DFT results

With r2SCAN meta-GGA, we obtain for IrCuIn4 (space group I4/mcm) a ratio of absorption cross-section to particle volume for a small sphere suspended in water at wavelengths of 400 to 700 nm of 17 μm²/μm³ and a ratio of absorption cross-section to particle volume for a small sphere suspended in water at wavelengths of 700 to 1350 nm of 4.8 μm²/μm³.